Computed values

amorphous SiO2 with 4.1×10¹⁴ OH/cm², reaction O-H* + hexyne → O-(hexyne·H)* (hexyne = 3-hexyne), 1.45 nm² supercell, gas pressure 10 Pa / transition-state theory on ωB97M-V//r²SCAN+rVV10 (remark: r2SCAN+rVV10 missed its lab check on sticking probabilities; one patch of a glass that a learned potential made; the slab has a lower form) / lg(r_net / s⁻¹) per site, competing pathways excluded, T = 150 °C -12.7 / lg(r_net / s⁻¹) per site, competing pathways excluded, T = 250 °C -10.6 / lg(r_net / s⁻¹) per site, competing pathways excluded, T = 350 °C -9.1 / lg(r_net / s⁻¹) per site, competing pathways excluded, T = 450 °C -8.0
bare Ru(0001) slab, reaction HfCl4 → HfCl3* + Cl* at a full inhibitor layer of methanesulfonic acid (bound by MeSO3H → CH3SO3* + ½ H2; 5.7 per nm²), less one molecule per cell,, 1.57 nm² supercell, gas pressure 10 Pa / transition-state theory on r²SCAN+rVV10 (remark: not checked against measurements; a lower path may exist; a product has no bond to the surface, and might desorb; from a constrained structure, not a true saddle; includes a rearrangement of the surface; the inhibitors move aside, over an unknown barrier; the product can fall back, so it assumes a further step that takes 1 s; the top may be a constrained point on the way into the layer; with estimated vibrations) / lg(r_net / s⁻¹) per site, competing pathways excluded, T = 150 °C -3.0 / lg(r_net / s⁻¹) per site, competing pathways excluded, T = 250 °C -2.8 / lg(r_net / s⁻¹) per site, competing pathways excluded, T = 350 °C -4.3
bare W(110) slab, reaction Mo(C6H6)2 → Mo(C6H6)* + C6H6*, 1.13 nm² supercell, gas pressure 10 Pa / transition-state theory on r²SCAN+rVV10 (remark: this method missed its lab check on sticking probabilities; a higher saddle may lie on the way; a structure isn't fully relaxed; crowded by its periodic images; the adsorbed molecule has a nearly broken bond; with estimated vibrations) / lg(r_net / s⁻¹) per site, competing pathways excluded, T = 150 °C -4.4 / lg(r_net / s⁻¹) per site, competing pathways excluded, T = 250 °C -1.0 / lg(r_net / s⁻¹) per site, competing pathways excluded, T = 350 °C 1.4 / lg(r_net / s⁻¹) per site, competing pathways excluded, T = 450 °C 2.9
amorphous Al2O3 with 7.2×10¹⁴ OH/cm², reaction O-H* + Mo(MeCp)(CO)2(NO) → O-Mo(CO)2(NO)* + MeCpH (Mo(MeCp)(CO)2(NO) = dicarbonyl(methylcyclopentadienyl)(nitrosyl)molybdenum) at a full inhibitor layer of aniline (bound by aniline + OH* → C6H6N* + H2O; 4.5 per nm²), 1.11 nm² supercell, gas pressure 10 Pa / transition-state theory on r²SCAN+rVV10 (remark: not checked against measurements; from a constrained structure, not a true saddle; one patch of a glass that a learned potential made; the final products' energy is unknown; the slab has a lower form; with estimated vibrations) / lg(r_net / s⁻¹) per site, competing pathways excluded, T = 150 °C -85.2 / lg(r_net / s⁻¹) per site, competing pathways excluded, T = 250 °C -69.3 / lg(r_net / s⁻¹) per site, competing pathways excluded, T = 350 °C -58.5
amorphous Si3N4 with 4.3 NH2 and 4.3 NH per nm², reaction Ru(C6H6)(chd) → Ru(C6H6)* + chd (Ru(C6H6)(chd) = (benzene)(1,3-cyclohexadiene)ruthenium), 1.16 nm² cell, gas at 10 Pa / transition-state theory on r²SCAN+rVV10 (remark: this method missed its lab check on sticking probabilities; a lower path may exist; an upper limit; from a constrained structure, not a true saddle; its edge-sharing tetrahedra may be unusually reactive; one patch of a glass that a learned potential made; the slab has a lower form; with estimated vibrations) / lg(r_net / s⁻¹) per site, competing pathways excluded, T = 150 °C -22.8 / lg(r_net / s⁻¹) per site, competing pathways excluded, T = 250 °C -18.6 / lg(r_net / s⁻¹) per site, competing pathways excluded, T = 350 °C -15.7 / lg(r_net / s⁻¹) per site, competing pathways excluded, T = 450 °C -13.6
amorphous HfO2 with 6.7×10¹⁴ OH/cm², reaction OH* + imidazole → N2C3H3* + H2O, 1.19 nm² supercell, gas pressure 10 Pa / transition-state theory on optB88-vdW//r²SCAN+rVV10 (remark: r2SCAN+rVV10 missed its lab check on sticking probabilities; an upper limit; one patch of a glass that a learned potential made; other bonds change too; the product can fall back, so it assumes a further step that takes 1 s; with estimated vibrations) / lg(r_net / s⁻¹) per site, competing pathways excluded, T = 150 °C -6.5 / lg(r_net / s⁻¹) per site, competing pathways excluded, T = 250 °C -2.1 / lg(r_net / s⁻¹) per site, competing pathways excluded, T = 350 °C -0.8 / lg(r_net / s⁻¹) per site, competing pathways excluded, T = 450 °C -0.1
bare Mo(110) slab, reaction Mo(CO)6 → Mo(CO)5* + CO* at a full inhibitor layer of butanethiol (bound by BuSH → C4H9S* + ½ H2; 5.9 per nm²), 1.54 nm² supercell, gas pressure 10 Pa / transition-state theory on r²SCAN+rVV10 (remark: not checked against measurements; a higher saddle may lie on the way; from a constrained structure, not a true saddle; other bonds change too; the inhibitors move aside, over an unknown barrier; the top may be a constrained point on the way into the layer; with estimated vibrations) / lg(r_net / s⁻¹) per site, competing pathways excluded, T = 150 °C -17.6 / lg(r_net / s⁻¹) per site, competing pathways excluded, T = 250 °C -14.7 / lg(r_net / s⁻¹) per site, competing pathways excluded, T = 350 °C -12.7
TiN(100) (clean surface), reaction [C6H6N]* + Mo(NtBu)2(NMe2)2 → NMe2* + [C6H6N]Mo(NtBu)2(NMe2) (Mo(NtBu)2(NMe2)2 = bis(tert-butylimido)bis(dimethylamido)molybdenum) at a full inhibitor layer of aniline (bound by aniline → C6H6N* + ½ H2; 4.5 per nm²), 1.78 nm² supercell, gas pressure 10 Pa / transition-state theory on optB88-vdW//r²SCAN+rVV10 (remark: not checked against measurements; from a constrained structure, not a true saddle; its electronic state is in doubt; the final products' energy is unknown; with estimated vibrations) / lg(r_net / s⁻¹) per site, competing pathways excluded, T = 150 °C -68.7 / lg(r_net / s⁻¹) per site, competing pathways excluded, T = 250 °C -57.0 / lg(r_net / s⁻¹) per site, competing pathways excluded, T = 350 °C -49.0